DFT results

r2SCAN+D3(BJ) predicts that TaSn3Se8 (tantalum tin selenide) (P2/m, no. 10) has an avg. NN distance at the Ta site (6 neighbors) of 2.604 Å.

r2SCAN predicts that LuTaS4 (lutetium tantalum sulfide) (C2/c, no. 15) has an avg. NN distance at the Ta site (6 neighbors) of 2.462 Å.

r2SCAN gives ScTaO4 (scandium tantalate) (P21/c, no. 14) an avg. NN distance at the Ta site (6 neighbors) of 1.988 Å.